* Re (rhenium) (P63/mmc, no. 194), Os replacing Re at the I2 fault, (0001) plane,: DFT (r2SCAN) net atomic charge of Os from Bader analysis, site nearest the fault plane -0.51 e, dNN(Os), site closest to fault plane 2.725 Å, net atomic charge of Os from Bader analysis, far from the fault -0.49 e, dNN(Os) far from the fault 2.718 Å, relaxation volume at a bulk-like site far from the fault plane -0.8 Å^3
* Al3Sc (scandium trialuminide) (Pm-3m, no. 221), osmium diffusion by exchange with a vacancy, substituting for Al, as a complex with a vacant Al site: DFT (r2SCAN) osmium Bader net charge in the minimum-energy state -3.75 e, m_Os, lowest-energy state 0 μB, defect relaxation volume in the ground state -4.6 Å^3, d_min(Os-Al) in the lowest-energy configuration 2.73 Å, d_min(Os-Sc) in the lowest-energy configuration 2.85 Å